Calculated properties

TiNb2Ge6 in C222, neutral Ge vacancy (next to 5 Ge, 2 Nb and 3 Ti), 36-atom cell, from the pure elements by HSE06 hybrid DFT (remark: doubtful: it includes the strain energy of another functional's geometry) → formation energy E$_{f}$ 2.1 eV
YCd2BiO6 in R3, neutral H interstitial, 30-atom cell, from the pure elements by r2SCAN meta-GGA → formation energy E$_{f}$ -0.2 eV
Zr$_{4}$SnC$_{2}$Sb in P-6m2, #187, neutral vacant Zr site (site 2 of 2), 32-atom supercell, referenced to the pure elements by r2SCAN meta-GGA (remark: doubtful) → formation energy E$_{f}$ 4.4 eV
Cd$_{7}$HgS$_{6}$Te$_{2}$ in P3m1, #156, neutral vacant Cd site (site 4 of 7), 48-atom supercell, referenced to the pure elements by PET-MAD-S 1.6 (machine-learned potential) → formation energy E$_{f}$ 2.0 eV
Y$_{2}$Pt$_{3}$CuGe$_{4}$ in P-4m2, #115, neutral vacant Pt site (4-fold site), 30-atom supercell, referenced to the pure elements by DFT (PBEsol) → formation energy E$_{f}$ 1.9 eV
NbNi2 in I4/mmm, neutral Ni-on-Nb antisite, 27-atom cell, Ni-rich by MACE-MPA-0 (machine-learned potential) → formation energy E$_{f}$ 0.6 eV
6R-calcium disilicide in R-3m, #166, neutral interstitial H atom, 24-site supercell, μ_Si at the Si-rich limit by HSE06 hybrid DFT (remark: doubtful: it includes the strain energy of another functional's geometry) → formation energy E$_{f}$ 0.4 eV
CdSiAsP in I212121, neutral As-on-P antisite, 32-atom cell, from the pure elements by AM05 (remark: doubtful: it includes the strain energy of another functional's geometry) → formation energy E$_{f}$ 0.2 eV
BaO$_{6}$Br$_{2}$ in C2/c, #15, neutral vacant Ba site, 36-atom supercell, referenced to the pure elements by optB88-vdW (remark: doubtful: it includes the strain energy of another functional's geometry) → formation energy E$_{f}$ 12.1 eV
SrLaSi$_{4}$ in I-4m2, #119, neutral vacant Sr site, 30-atom supercell, referenced to the pure elements by optB88-vdW (remark: doubtful: it includes the strain energy of another functional's geometry) → formation energy E$_{f}$ 3.1 eV
Co$_{2}$Al$_{5}$ in P6$_{3}$/mmc, #194, neutral vacant Co site (6-fold site), 28-site supercell, μ_Co at the Co-rich limit by DFT (PBEsol) → formation energy E$_{f}$ 1.7 eV
MnSe (manganese selenide) in I-4m2, #119, neutral vacant Se site, 32-site supercell, μ_Se at the Se-rich limit by DFT (PBEsol) → formation energy E$_{f}$ 3.4 eV
Cs$_{2}$AgCl$_{7}$ in C2/m, #12, neutral vacant Cl site (2-fold site), 30-atom supercell, referenced to the pure elements by HSE06 hybrid DFT (remark: doubtful: it includes the strain energy of another functional's geometry) → formation energy E$_{f}$ 0.7 eV
Rb$_{4}$MnBr$_{6}$ in R-3c, #167, neutral interstitial H atom, 44-atom supercell, referenced to the pure elements by DFT-LDA (remark: doubtful: it includes the strain energy of another functional's geometry) → formation energy E$_{f}$ 0.9 eV
LaCu$_{10}$In in Pmmm, #47, neutral vacant Cu site (site 2 of 5), 24-atom supercell, referenced to the pure elements by HSE06 hybrid DFT (remark: doubtful: it includes the strain energy of another functional's geometry) → formation energy E$_{f}$ 1.2 eV
Ni$_{4}$AuS$_{8}$ in F-43m, #216, neutral vacant S site (3-fold site), 26-atom supercell, referenced to the pure elements by r2SCAN meta-GGA → formation energy E$_{f}$ 0.7 eV